Calculated properties

[GGA-PBE] AlZn in Pm-3m: formation energy per atom = 0.1 eV per atom
[SCAN] PdPtFe2 in Pmmm (remark: doubtful: it includes the strain energy of another functional's geometry): formation energy per atom = -0.3 eV per atom
[GGA-PBE] Pb5STe4 in I4/mmm: formation energy per atom = -0.4 eV per atom
[MACE-MPA-0 (machine-learned potential)] Mg2Co3Ni3C2 in P4mm: formation energy per atom = -0.1 eV per atom